* CsAl2I6F(110) surface (Pa-3): r2SCAN (remark: perhaps lowered by a distortion) surface energy γ 0.04 J m⁻²
* KCuIn2O4 (P-3m1): r2SCAN+U net spin moment 0.00 μB/atom
* antiperovskite Y3AlC: r2SCAN density 4.35 g/cm^3, E_hull (compound itself excluded from the hull) -92 meV/atom, cohesive energy per atom 5.25 eV per atom, density of states at the Fermi level 0.09 per eV per atom
* NiP (nickel monophosphide) (Pbca): r2SCAN electron-phonon resistivity at 300 K 41.9 μΩ·cm
* Zn2Ge2AsP3 (C2): r2SCANh net spin moment 0.00 μB/atom
* La2NiBi6 (P-4m2): PBEsol cell volume per atom 29.2 A^3/atom
* Zn2SiAs2Se (I-4m2): r2SCAN bulk elastic modulus 73 GPa
* Ag2HgZn2 (I4/mmm): r2SCAN+rVV10 net spin moment 0.00 μB/atom
* ScTe (scandium monotelluride) (P4/nmm), spin-orbit: if heavy: derived from Eliashberg theory (on r2SCAN's linear response, with PBEsol's spin-orbit correction) thermodynamic critical field H_c at 0 K 31 mT
* Mg2ZnN2 (I4/mmm), gap: HSE06, wavelength: 193, period: 100, width: 30, height: 150: PBEsol with the gap of HSE06, with independent particles index of refraction of the film at 193 nm 2.25, film k at 193 nm 1.21
* NaSi3As3 (Cmc2_1): r2SCAN+rVV10 net spin moment 0.00 μB/atom
* Bi2O3 (bismuth sesquioxide) (P-42_1c): r2SCAN density 8.91 g/cm^3, E_hull (compound itself excluded from the hull) 8 meV/atom, cohesive energy per atom 3.89 eV per atom; vs measured: density 9.14 g/cm³ (β, tetragonal); Bi2O3 (P21/c): cohesive energy 1735.6 kJ/mol (298 K, standard enthalpy of atomisation)
* Zn3Sn2P4Te (F222), (113) surface: r2SCAN+rVV10 (remark: may be polar) surface energy γ 0.89 J m⁻²
* Pb7GeTe8 (Fm-3m): derived from perturbation theory for the dielectric response (r2SCAN) largest principal refractive index 5.13, average Born effective charge of Pb 5.91 e
* TaNbZn4Ga2 (P4/mmm): r2SCAN net spin moment 0.00 μB/atom
* FeAsO4 (iron(III) arsenate) (I4_1md): r2SCAN+U computed band gap 1.17 eV
* CuAlSi2As4 (I-4), temperature: 300: Boltzmann equation in PET-MAD, on a structure that the potential relaxed and DFT didn't MLIP-BTE ⟨κ_lat⟩ at 300 K 23.24 W/m-K, κ_L along the highest-κ_L direction (BTE, MLIP, 300 K) 24.10 W/m-K, smallest eigenvalue of κ_lat (ML potential, phonon BTE, T = 300 K) 21.52 W/m-K, highest-to-lowest directional ratio of lattice thermal conductivity κ_l at 300 K obtained by solving the BTE with a machine learning potential (MLP) 1.12, average isotopically pure lattice thermal conductivity at 300 K (BTE, machine-learning potential) 23.51 W/m-K, phonon ⟨Γ/ω⟩ at 300 K (MLIP, BTE) 0.61 %
* SrLaOs2Ir2Si4 (P-4m2): Meep, on r2SCAN dense L/S contrast of the mask 96.5 %, best focus (BF) difference between two pitches on the photomask 5.5 nm
* cristobalite-type BPO4 (I-4), (112) surface: r2SCAN surface energy γ 0.92 J m⁻²
* Rb2SrBeI4Br2 (Cmc2_1), temperature: 300: Boltzmann equation in PET-MAD, on a structure that the potential relaxed and DFT didn't MLIP-BTE ⟨κ_lat⟩ at 300 K 0.26 W/m-K, κ_L along the highest-κ_L direction (BTE, MLIP, 300 K) 0.31 W/m-K, smallest eigenvalue of κ_lat (ML potential, phonon BTE, T = 300 K) 0.22 W/m-K, highest-to-lowest directional ratio of lattice thermal conductivity κ_l at 300 K obtained by solving the BTE with a machine learning potential (MLP) 1.42, average isotopically pure lattice thermal conductivity at 300 K (BTE, machine-learning potential) 0.26 W/m-K, phonon ⟨Γ/ω⟩ at 300 K (MLIP, BTE) 7.33 %
* Rb2I3O8(IO3) (P63), temperature: 300: Boltzmann equation in the hybrid HSE06 mean frequency-normalised phonon linewidth at 300 K from HSE06 Boltzmann transport 8.99 %
* ordered Tl2Cd0.5Zn2.5Te4 (C2): HSE06 computed band gap 1.90 eV
* TlBi (P4/mmm): r2SCAN+rVV10 heat of formation 0.01 eV per atom
* Mg2NiO3(10-12) surface (P-3m1): r2SCAN surface energy γ 1.10 J m⁻²